DFT results

Calculations on MoV (No. 227) with DFT-PBEsol yield a calculated VBM–CBM gap of 0.00 eV.
Calculations on Cu3Ru5 (No. 187) with DFT-HSE06 yield a calculated VBM–CBM gap of 0.00 eV.
Calculations on FeZn5 (R32) with DFT-HSE06 (remark: not the ground state) yield a calculated VBM–CBM gap of 0.00 eV.
Calculations on Cl5Fr2NbSe (No. 107) (+3% uniaxial strain along [001]) with DFT-r2SCAN yield a calculated VBM–CBM gap of 1.95 eV.